Formula; Symmetry; System; Method; Remark; Substitutional energy [eV]
Ag2Zn5Al; I4/mmm; indium replacing zinc (next to 4 Ag, 2 Al and 6 Zn), 1 in every 20 substituted; DFT-HSE06; -; 0.40
CaMg4Rh; Pmma; cadmium replacing magnesium (6-fold site), 1 in every 16 substituted; DFT (LDA); -; -0.14
ScInSe2; R3m; antimony replacing selenium (site 1 of 2), 1 in every 26 substituted; r²SCAN+SOC; doubtful: it includes the strain energy of another functional's geometry; 2.06
Ir3Co; C2/m; palladium replacing iridium (next to 3 Co and 9 Ir), 1 in every 27 substituted; DFT-PBEsol; -; 0.34
La6GeTe3S2; C2/m; selenium replacing tellurium (site 2 of 2), 1 in every 9 substituted; DFT-HSE06; -; -0.60
L12 Mn3Ge; Pm-3m; Co substituting for Mn, 1 in 24; DFT-PBEsol; -; -0.14
MgHg2Zn2Te5; R3m; antimony replacing mercury (site 1 of 2), 1 in every 8 substituted; PET-OMat-S (machine-learned potential); -; 1.08
Cu2ZnAlTe4; I-42m; sulfur replacing tellurium, 1 in every 16 substituted; DFT (LDA); doubtful: it includes the strain energy of another functional's geometry; -0.82
L12 Fe3Ge; -; scandium replacing iron, 1 in every 24 substituted; DFT-HSE06; doubtful; -0.13
Hf3Ta2Ga3; P63/mcm; germanium replacing gallium, 1 in every 12 substituted; PET-OMAD-S (machine-learned potential); -; -0.67
TiIrAl5; P4/mmm; silver replacing iridium, 1 in every 4 substituted; WC; doubtful: it includes the strain energy of another functional's geometry; 2.78
Mg2TiIr5B2; P4/mbm; nitrogen replacing boron, 1 in every 8 substituted; MS-B86bl; doubtful: it includes the strain energy of another functional's geometry; 4.18
AlB2P2As; C2; selenium replacing phosphorus (next to 2 Al and 2 B), 1 in every 12 substituted; DFT-r2SCAN; -; 0.57
La5As4Sb; Immm; tellurium replacing arsenic (site 1 of 2), 1 in every 12 substituted; PET-OMat-S (machine-learned potential); -; -0.74
Au5Cu3Sn8; P3m1; lead replacing tin (site 6 of 8), 1 in every 24 substituted; rev-vdW-DF2; doubtful: it includes the strain energy of another functional's geometry; 0.30
RaFAt; P4/nmm; oxygen replacing fluorine, 1 in every 8 substituted; r²SCAN+D4; -; 3.84